Calculated properties

β-Si3N4 (space group P63/m), As on Si's site, charge 0, spin 1/2, about Cs symmetry, nucleus: Si with 4 N at 1.73 Å, 3.13 Å from the atom with the most spin by r²SCAN on HSE06 geometries (remark: this charge is never the stable one) → net spin on the atom (in its Voronoi cell) 0.008 electrons